1. In1 Se1 (space group C2/m), (100) plane strained biaxially by +1.5%, remaining dimensions unchanged: HSE06+D3 calculated E_g^dir 2.118 eV [experiment: unstrained In1 Se1 (rhombohedral, R3m): smallest direct gap 1.35 eV]
2. InGaAl2P2Sb2 (space group P2), -1.2% biaxial strain in the (001) plane: r²SCAN V/N 25.5 Å³/atom
3. Ag1 F6 Na1 Sn2 (space group R3): r2SCAN+D3(BJ) calculated E_g^dir 3.568 eV
4. Ga1 S1 Se2 Te1 Y1 Zn1 (space group P1): HSE06 calculated E_g^dir 2.129 eV
5. Ta4WRu3 (space group I4/mmm): LDA+SOC density of electronic states g(E) within roughly 0.2 eV on either side of the Fermi level 0.839 states/eV per atom
6. Ba1 Ca1 Mg1 Te3 (space group Cmcm), +1.5% (100) biaxial strain: vdW-DF3-opt2 E(ε) − E(0) 2.161 meV/atom, mean biaxial stress (tension positive) 0.692 GPa
7. Ga1 N2 Y1 (space group P-4m2): PET-OMAD-S (machine-learned potential) formation enthalpy -0.93 eV atom⁻¹
8. K4 Sb2 Zn1 (space group R-3m), +2% (10-10) biaxial strain: rev-vdW-DF2+U V/N 43.5 Å³/atom
9. Al1 F5 Li2 (space group P4/mmm): MS0 (remark: doubtful) reciprocal of the direction-averaged inverse hole effective mass 2.727 m₀
10. Al1 Cu7 (space group Fm-3m): HSE06 frequency of the lowest Γ-point optical mode (negative values denote imaginary frequencies) 100.9 cm⁻¹
11. V4NiPd (space group Cmmm), +1.5% biaxial strain in the (001) plane: PBEsol density of electronic states g(E) within roughly 0.2 eV on either side of the Fermi level 1.066 states/eV per atom, E(ε) − E(0) 2.837 meV/atom, mean biaxial stress (tension positive) 2.359 GPa
12. Ag3 Au1 (space group Fmmm): HSE06 density of electronic states g(E) within roughly 0.4 eV on either side of the Fermi level 0.235 states/eV per atom
13. As1 Cs1 K1 Li4 P1 (space group Pmm2): PBEsol formation enthalpy -0.56 eV atom⁻¹
14. Ag1 Ir2 Mg3 (space group P4/mmm): r²SCAN ρ(300 K) 6.2 μΩ-cm
15. N2 Ti3 Zn1 (space group P63/mmc): LDA V/N 11.4 Å³/atom
16. Cu2 Mg1 O1 Se3 Sn1 (space group Cm): MACE-MPA-0 (machine-learned potential) (remark: without LO-TO splitting) highest Γ-point phonon frequency 464 cm⁻¹
17. Br6 Ca1 Na2 Sn1 (space group R3): MACE-MPA-0 (machine-learned potential) formation enthalpy -1.63 eV atom⁻¹
18. Nb1 V4 (space group R-3m), 12 GPa: BEEF-vdW calculated VBM–CBM gap 0.00 eV
19. Cu2 Fe1 Pt1 (space group P4mm), in the unit cell of FeNiCu2: PET-OMat-S (machine-learned potential) (remark: without LO-TO splitting) highest Γ-point phonon frequency 299 cm⁻¹
20. Au2 Ca1 S4 Si1 (space group Pmn21): PBEsol calculated VBM–CBM gap 1.56 eV
21. Ba4 Li1 Zn1 (space group P4/mmm): r²SCAN out-of-plane (c-axis) ρλ product 44.27 10⁻¹⁶ Ω m²
22. In3 Pb1 Sb3 Sn2 (space group R3): LDA density of electronic states g(E) within roughly 0.4 eV on either side of the Fermi level 0.408 states/eV per atom
23. Ag2 Ga2 Hf1 Ir2 Ti1 (space group P-4m2): PBEsol density of electronic states g(E) within roughly 0.2 eV on either side of the Fermi level 0.682 states/eV per atom, polycrystalline shear modulus in the Voigt-Reuss-Hill approximation 27.74 GPa, VRH Young's modulus 79.19 GPa, elastic tensor component C11 238.6 GPa, elastic tensor component C12 125.3 GPa, elastic tensor component C13 180.0 GPa
24. cubic perovskite CsMgCl3, 2 GPa: r²SCAN (remark: without LO-TO splitting) highest Γ-point phonon frequency 271 cm⁻¹